OH-terminated amorphous HfO2 (6.7 OH nm⁻²), reaction O-H* + Hf(MeCp)2Me2 → O-Hf(MeCp)2Me* + CH4 (Hf(MeCp)2Me2 = dimethylbis(methylcyclopentadienyl)hafnium) at a full inhibitor layer of butanethiol (bound by BuSH + OH* → C4H9S* + H2O; 3.3 per nm²), slab cell with a surface area of 1.19 nm²
functional: optB88-vdW//r2SCAN+rVV10
remark: not checked against measurements; a surface atom is drawn up, over an unknown barrier; an unconfirmed saddle; one patch of a glass that a learned potential made
transition-state energy relative to the separated reactants: 1.07 eV
Ea from the adsorbed state: 2.15 eV
increase in TS energy caused by the inhibitor, relative to the uninhibited surface, each at its best site: 1.65 eV